Simulation summary

When an O atom (bonded to 2 In, 1 Ga and 1 Zn; 2.95 Å from the defect) at an O vacancy holding one H (charge +1; as H on metal; the missing O was bonded to 2 In and 1 Ga; nearest metals Ga at 1.9 Å, In at 2.1 Å, In at 2.5 Å, Ga at 3.3 Å and In at 3.7 Å) in InGaZnO4 in a low-density amorphous state at 4.75 g/cm³ is calculated with LAK on r²SCAN geometries (remark: such values missed their lab check; a learned potential made the glass), the ¹⁷O quadrupolar coupling constant C_Q is 2.12 MHz.